First-principles data

| crystal | system | functional | remark | result |
|---|---|---|---|---|
| gaseous GaMe2(CF3) | name: dimethyl(trifluoromethyl)gallium | G0W0@ωB97X-D3(BJ)//ωB97X-D3(BJ) | not checked against measurements | binding energy of occupied level 14 counted down from the HOMO, degenerate levels counted once 37.2 eV; binding energy of occupied level 15 counted down from the HOMO, degenerate levels counted once 39.8 eV |
| gaseous Si(nPr)F3 | name: trifluoro(propyl)silane | G0W0@ωB97X-D3(BJ)//ωB97X-D3(BJ) | not checked against measurements | binding energy of occupied level 14 counted down from the HOMO, degenerate levels counted once 20.4 eV; binding energy of occupied level 15 counted down from the HOMO, degenerate levels counted once 22.9 eV; binding energy of occupied level 16 counted down from the HOMO, degenerate levels counted once 25.6 eV; binding energy of occupied level 17 counted down from the HOMO, degenerate levels counted once 37.6 eV; binding energy of occupied level 18 counted down from the HOMO, degenerate levels counted once 38.4 eV |
| gaseous InMe3(NHMe2) | name: (dimethylamine)trimethylindium | G0W0@ωB97X-D3(BJ)//ωB97X-D3(BJ) | not checked against measurements | binding energy of occupied level 14 counted down from the HOMO, degenerate levels counted once 23.8 eV; binding energy of occupied level 15 counted down from the HOMO, degenerate levels counted once 29.3 eV |
| gaseous Mg(OH)(Me-amd) | name: (N,N'-dimethylacetamidinato)(hydroxo)magnesium | G0W0@ωB97X-D3(BJ)//ωB97X-D3(BJ) | not checked against measurements | binding energy of occupied level 14 counted down from the HOMO, degenerate levels counted once 21.3 eV; binding energy of occupied level 15 counted down from the HOMO, degenerate levels counted once 23.0 eV; binding energy of occupied level 16 counted down from the HOMO, degenerate levels counted once 23.8 eV; binding energy of occupied level 17 counted down from the HOMO, degenerate levels counted once 26.5 eV; binding energy of occupied level 18 counted down from the HOMO, degenerate levels counted once 28.5 eV; binding energy of occupied level 19 counted down from the HOMO, degenerate levels counted once 29.1 eV |
| gaseous ZnCl(OPh) | name: chloro(phenoxo)zinc | G0W0@ωB97X-D3(BJ)//ωB97X-D3(BJ) | not checked against measurements | binding energy of occupied level 14 counted down from the HOMO, degenerate levels counted once 17.1 eV; binding energy of occupied level 15 counted down from the HOMO, degenerate levels counted once 18.6 eV; binding energy of occupied level 16 counted down from the HOMO, degenerate levels counted once 18.7 eV; binding energy of occupied level 17 counted down from the HOMO, degenerate levels counted once 19.6 eV; binding energy of occupied level 18 counted down from the HOMO, degenerate levels counted once 20.0 eV; binding energy of occupied level 19 counted down from the HOMO, degenerate levels counted once 23.1 eV |
| gaseous GaCl2(OCH2CF3) | name: dichloro(2,2,2-trifluoroethoxo)gallium | G0W0@ωB97X-D3(BJ)//ωB97X-D3(BJ) | not checked against measurements | binding energy of occupied level 14 counted down from the HOMO, degenerate levels counted once 17.7 eV; binding energy of occupied level 15 counted down from the HOMO, degenerate levels counted once 17.9 eV; binding energy of occupied level 16 counted down from the HOMO, degenerate levels counted once 19.8 eV; binding energy of occupied level 17 counted down from the HOMO, degenerate levels counted once 21.0 eV; binding energy of occupied level 18 counted down from the HOMO, degenerate levels counted once 22.9 eV; binding energy of occupied level 19 counted down from the HOMO, degenerate levels counted once 25.0 eV |
| gaseous Zn(OH)(acac) | name: (acetylacetonato)(hydroxo)zinc | G0W0@ωB97X-D3(BJ)//ωB97X-D3(BJ) | not checked against measurements | binding energy of occupied level 14 counted down from the HOMO, degenerate levels counted once 15.9 eV; binding energy of occupied level 15 counted down from the HOMO, degenerate levels counted once 16.5 eV; binding energy of occupied level 16 counted down from the HOMO, degenerate levels counted once 16.7 eV; binding energy of occupied level 17 counted down from the HOMO, degenerate levels counted once 16.9 eV; binding energy of occupied level 18 counted down from the HOMO, degenerate levels counted once 17.2 eV; binding energy of occupied level 19 counted down from the HOMO, degenerate levels counted once 17.8 eV |